Formula, Case, Method, Remark, Result
reaction Ru(tmm)(CO)3* → Ru(CH2C(CH)CH2)(CO)3* + H* on Ru(0001) precovered with 3.8 NH per nm², "1.59 nm² cell, tmm: trimethylenemethane", harmonic transition-state theory on r²SCAN+rVV10//rev-vdW-DF2, "the same calculation in rev-vdW-DF2 missed its lab check on clean surfaces' barriers; an adsorbed state may be short-lived; may be too fast, as any rise to the separated fragments isn't counted", log10 k_fwd (s⁻¹) at 200 °C 9.9; log10 k_fwd (s⁻¹) at 300 °C 10.4; log10 k_fwd (s⁻¹) at 400 °C 10.8
ring opening of cyclic C6* to a C6* chain on the Mo(110) surface, "chain-C6: a chain of bare carbon atoms, ring-C6: a ring of bare carbon atoms", harmonic transition-state theory on RPBE//rev-vdW-DF2, "the saddle has no imaginary mode on a rigid slab; the barrier may be too low, as DFT didn't follow the whole path", "log10 k_fwd (s⁻¹) at 200 °C 5.7; log10 k_fwd (s⁻¹) at 300 °C 7.1; log10 k_fwd (s⁻¹) at 400 °C 8.0; log10 k_b(300 °C) in s⁻¹, backward reaction -3.7"